Calculated properties

Compound, Symmetry, Method, Result
tetragonal Ca₃Ag₂Sn, "P4/mmm, #123", HISS, electronic DOS in a window of about ±0.2 eV centered on the Fermi energy 0.387 states/eV per atom; Hill-averaged Young's modulus 50.84 GPa; C13 29.25 GPa; C44 27.31 GPa
XA-type Fe₂CoSi, -, LDA, electronic DOS in a window of about ±0.2 eV centered on the Fermi energy 0.526 states/eV per atom; mean Fermi speed 3.377 10⁵ m/s; spin polarization near the Fermi level 14.77 %; maximum spin magnetic moment on a single atom 2.480 Bohr magnetons; magnetocrystalline anisotropy energy E_MCA (positive favors an easy axis) 0.000 meV per atom; K_u 0.000 MJ/m³